[vdW-DF2] CuO (101) surface (space group P42/mmc), 5.0 Å film: work function = 5.96 eV [experiment: CuO (C2/c): work function = 5.34 eV (photoemission)]
[PBE+D2] CrMoC2 (10-10) surface (space group P-3m1), 9.7 Å film (remark: doubtful): work function = 4.52 eV
[LDA] CoFe3 (010) surface (space group Cmmm), 5.9 Å film: work function = 4.40 eV
[GGA-PBEsol] AuPd2 (001) surface (space group Cmcm), 4.0 Å film: work function = 5.34 eV
[GGA-PBEsol] NbO, thin (110)-oriented layer, about 8 Å thick, with Sb for the outermost Nb: work function = 3.40 eV
[AM05] TiGeSi (110) surface (space group F222), 6.4 Å film: work function = 4.52 eV
[GGA-PBEsol] AlGaAu, thin (110)-oriented layer, about 11 Å thick, with In for the outermost Al: work function = 4.36 eV
[r²SCAN+rVV10] CoPtCu5 (space group Cm), (010) surface, 5.2 Å film: work function = 4.62 eV
[LDA] PtRu3 (100) surface (space group Imm2), 5.4 Å film: work function = 4.93 eV
[GGA-PBE] NiPt2Fe (110) surface (space group P4/mmm), 5.8 Å film: work function = 5.10 eV
[GGA-PBE] PdSb2 (001) surface (space group Pa-3), 12.9 Å film: work function = 4.43 eV
[GGA-PBEsol] VLi2O2F, thin (100)-oriented layer, about 9 Å thick (on the ordered crystal's own axes), with Ni for the outermost V: work function = 3.78 eV
[WC] Co2B, thin (101)-oriented layer, about 8 Å thick: work function = 4.80 eV
[GGA-PBE] Hf3CN2 (010) surface (space group Immm), 9.1 Å film: work function = 2.45 eV
[GGA-PBEsol] InNiPdSb (100) surface (space group Pmn21), 3.6 Å film: work function = 4.32 eV
[GGA-PBE] rutile VO2 (space group P42/mnm), (100) surface, 9.2 Å film: work function = 5.80 eV [experiment: VO2 (P21/c): work function = 4.81 eV]
[GGA-PBEsol] TiVSi4 (space group Amm2), (010) surface, 5.2 Å film: work function = 4.58 eV
[r²SCAN] MoFeSi2 (001) surface (space group P21), 4.7 Å film (remark: doubtful): work function = 3.92 eV
[GGA-PBE] NiMoWTi (110) surface (space group F-43m), 8.7 Å film: work function = 4.58 eV
[LDA] Bi2InSbTe6, neutral Bi vacancy (site 1 of 2) in a sheet, 20-atom cell: work function = 5.43 eV
[GGA-PBEsol] half-Heusler PtMgSb (110) surface, 4.5 Å film: work function = 3.98 eV
[PBE+D3(BJ)] GaCuSTe (space group Pm), 2D sheet, 1 layer (remark: doubtful): work function = 4.81 eV
[rev-vdW-DF2] 2H-VS2, 2D sheet, 4 layers: work function = 6.21 eV
[r²SCAN] Co2MoB4 (001) surface (space group Immm), 6.2 Å film: work function = 5.11 eV
[r²SCAN] Zr2AlC MAX phase (space group P63/mmc), (11-20) surface, 8.2 Å film: work function = 2.90 eV
[r²SCAN] Th3Na (111) surface (space group Pm-3m), 5.7 Å film: work function = 3.47 eV
[GGA-PBE] In2Pt, thin (111)-oriented layer, about 15 Å thick: work function = 4.06 eV
[PBE+D3] InAuSe2 (space group R3m), 2D sheet, 2 layers (remark: doubtful): work function = 4.20 eV
[GGA-PBEsol] AlCr2As (100) surface (space group P21), 9.3 Å film (remark: doubtful): work function = 4.30 eV
[LAK] B20 RuGe (space group P213), (001) surface, 9.7 Å film: work function = 4.47 eV
[PBE+U+D3] CuSnO2 (space group P4mm), 2D sheet, 1 layer (remark: doubtful): work function = 4.86 eV
[GGA-PBEsol] 1T-PtSe2 (space group P-3m1), 2D sheet, 3 layers: work function = 4.78 eV